DFT results

Compound & Space group & Theory & Remark & Energy of mixing from ZnAl5 and InAl5 in the Cmmm structure [meV/atom] \\
\hline
ZnInAl10 & C2/m & HSE06 & doubtful: it includes the strain energy of another functional's geometry & 8.825 \\